At the HSE06 on r2SCAN geometries level, an O atom (bonded to 1 In and 2 Ga; 3.24 Å from the defect) at interstitial H (charge -1; as a hydroxyl; nearest metals Ga at 2.4 Å, Ga at 2.5 Å, In at 2.6 Å, Ga at 3.0 Å and Ga at 3.1 Å) in In-Ga-O in the amorphous phase (In:Ga at. ratio 1:5) (remark: such values missed their lab check; a learned potential made the glass; metals trap two of the electrons, and in HSE06 such forms are almost never as stable as charge +1) shows a quadrupole coupling C_Q of ¹⁷O of 5.56 MHz. At the r2SCAN meta-GGA level, a Zn atom (neighbours O at 1.91, 1.93 and 2.02 Å; H at 1.82 Å; nearest metal Zn at 3.00 Å; 1.82 Å from the defect) at interstitial H (charge -1; as H on metal; nearest metals Zn at 1.8 Å, In at 2.0 Å, Zn at 2.0 Å, Ga at 3.1 Å and Zn at 3.6 Å) in amorphous mixed oxide of indium, gallium and zinc in the atomic proportions 1:3:2 (remark: not checked against measurements; a learned potential made the glass; usually not the lowest form at this charge; includes a lasting rearrangement of the glass; without the cell's charged background, about 0.2 eV higher per unit of positive charge; with the core hole its sign may differ) shows an initial-state Zn 1s binding-energy shift (relative to its element's mean in the defect-free film) of 0.39 eV and an initial-state Zn 1s binding-energy shift (relative to the same atom without the defect) of 0.81 eV.